DFT results

According to PBEsol, tetragonal MnPd (P4/mmm) (P = 12 GPa) (remark: not the ground state) has a theoretical band gap of 0.00 eV.
According to PBE0-1/3, monoclinic Cu4CdSi2S7 (C2) has a theoretical band gap of 3.84 eV.
At the HSE06 level, trigonal BaPtTeS6 (P312) shows a theoretical band gap of 1.41 eV.
As measured, unstrained CrSi2 (P6222) has a band gap of 0.34 eV (300 K, bulk sample). According to LDA, C40 CrSi2 (P6222) (+1% uniaxial strain along [11-20]) has a theoretical band gap of 0.30 eV.
According to BLYP, orthorhombic La4PdAg3 (Pmm2) (under biaxial strain of +1.5% in the (001) plane, other dimensions fixed) has a theoretical band gap of 0.00 eV.
At the PBEsol level, K2MnBr4 (I4/mmm) (on the lattice of Rb2MnBr4) shows a theoretical band gap of 0.74 eV.
At the GW (G0W0@PBE) level, monoclinic C14H10Br2 (P21/c) (P = 1 GPa) shows a theoretical band gap of 5.60 eV.
At the HSE12s level, V4Al23 (P63/mmc) shows a theoretical band gap of 0.00 eV.